Within RPBE//r²SCAN+rVV10, the etch step (*Si)2(*SiH)SiF + HCl(g) → (*Si)2SiClF + *SiH2 (HCl breaking the Si-Si dimer bond) on Si(100)-(2×1), with one H on each dimer atom (1.18 nm² cell) (remark: not checked against measurements) is found to have an energy of adsorption before the reaction step (negative if bound) of 0.03 eV and a reaction energy referenced to the separated reactants of -0.44 eV.